Computed values

beta-gallium oxide, Ga_i, growth conditions most conducive to defect formation / r2SCAN with HSE06 band edges / formation energy with Fermi level in mid gap 0.30 eV